HISS run on alpha-quartz SiO2 (space group P3221), vacancy of Si, net spin 0 μB at charge -2 and 1 μB at charge -3 (remark: a lower electronic state was found; an unsure charge correction; from an extrapolated curve; such values missed their lab check) finished: E_rel (q = -3, from the q = -2 geometry) = 4.86 eV
ωB97M-V//ωB97X-D3(BJ) run on gaseous IrO2F, name: fluorodioxoiridium (remark: not checked against measurements; unsure, as CCSD(T) disagrees) finished: EA_vert = 2.46 eV
ωB97M-V//ωB97X-D3(BJ) run on unimolecular decomposition of isolated Fe(OH)⁺ to OH and Fe⁺ (remark: not checked against measurements; a ground state's spin is unsure) finished: D(0 K) = 3.86 eV
DFT-r2SCAN run on gallium arsenide (GaAs), point defect V_Ga, net spin 1 μB at charge -2 and 0 μB at charge -3 (remark: from an extrapolated curve; such values missed their lab check) finished: E_rel (q = -2, from the q = -3 geometry) = 0.09 eV, HR factor, q = -2, starting at the q = -3 geometry = 7.3
DFT-r2SCAN run on wurtzite AlN (space group P63mc), O on N's site next to O on N's site, in its lowest form at each charge (remark: the pair may not be bound; not checked against measurements) finished: trace of the relaxation volume tensor for q = +2, E_F at the VBM = -0.7 Å³, relaxation volume ΔV_rel of the +2 charge state, Fermi energy at the conduction band edge = 12.8 Å³, gradient of formation energy against tensile biaxial strain, (001) plane, charge +2, p-type limit (E_F at VBM) = 199 meV/%, dE_f/dε for uniaxial stress ∥ [100] (ε > 0 in tension, q = +2, E_F = E_VBM, min. over orientations) = 67 meV/%, maximum strain derivative of the defect formation energy over orientations, uniaxial tension along [100], charge state +2, Fermi level at the VBM = 73 meV/%
DFT-r2SCAN run on amorphous In-Zn oxide (In:Zn = 1:2), In atom (bonded to 4 O; to 5 O without the defect; 2.40 Å from the defect) at an O vacancy (charge +2; the missing O was bonded to 3 In and 2 Zn; nearest metals Zn at 2.2 Å, In at 2.4 Å, In at 2.4 Å, Zn at 2.4 Å and In at 2.6 Å) (remark: such values missed their lab check, which had only other elements; a learned potential made the glass; the sign means little, as η is near 1) finished: ¹¹⁵In NMR quadrupolar coupling parameter C_Q = 179 MHz, η (EFG) = 0.99
optB88-vdW//rev-vdW-DF2 run on the reaction CH2CHCH* + O* → CH2CHC* + OH* on Ir(211) (remark: not checked against measurements) finished: energy change of the surface reaction, each species adsorbed on its own = 0.12 eV
RPBE//r2SCAN+rVV10 run on a rearranged form of amorphous Al2O3 with OH, after replacing 0.9 OH per nm² by Br, 1.11 nm² cell (remark: one patch of a glass that a learned potential made) finished: surface-modification-induced change in vacuum level relative to the electrostatic potential at the slab center = 0.33 eV
PBE0-D3(BJ) run on gas-phase reaction RhH(PF3)4 → RhH(PF3)3 + PF3 finished: r(Rh-P), leaving ligand, reactant geometry = 2.226 Å, Wiberg-Mayer bond order to the leaving group (total) = 0.60, relaxed stretching force constant of the bond being broken = 206 N/m, sum of Bader atomic charges over the leaving ligand in the reactant = 0.10 e, electronic bond dissociation energy without fragment relaxation = 212 kJ/mol
LAK on r2SCAN geometries run on amorphous Ga2O3, O atom (bonded to 3 Ga at 1.84 to 1.89 Å), defect-free, quenched sample 1 (remark: such values missed their lab check; a learned potential made the glass) finished: nuclear quadrupole coupling constant C_Q of ¹⁷O = 5.40 MHz
transition-state theory on r2SCAN+rVV10 run on unpassivated IrO2(110) surface, etch step CF4(g) → CF3 (on 1 Ir and 1 O) + F (on 1 Ir) (CF4 breaking its C-F bond), 1.20 nm² cell (remark: not checked against measurements; a structure isn't fully relaxed) finished: common logarithm of the reaction frequency per free site in s⁻¹ at 25 °C, gas supplied at 1 Torr = -15.9, common logarithm of the reaction frequency per free site in s⁻¹ at 250 °C, gas supplied at 1 Torr = -8.2, common logarithm of the reaction frequency per free site in s⁻¹ at 600 °C, gas supplied at 1 Torr = -3.9, log10 k_ads→TS (s⁻¹) at 25 °C, adsorbed state as reactant = -14.9, log10 k_ads→TS (s⁻¹) at 250 °C, adsorbed state as reactant = -3.2, log10 k_ads→TS (s⁻¹) at 600 °C, adsorbed state as reactant = 3.1
r2SCAN on r2SCAN+rVV10 geometries run on freestanding (211)-oriented antipolar Pbca HfO2 thin film with a thickness of 5 cation layers, indexed on a 10.0 × 5.2 × 5.0 Å cell, with 4 H2O taken up on each face per 89 Å² cell (remark: the same calculation in r2SCAN+rVV10 missed its lab check) finished: surface energy per unit area (mean of both faces, relative to the crystal and free H2O at 0 K) = 0.37 J m-2, adsorption energy per H2O relative to the bare film (negative if favorable) = -1.408 eV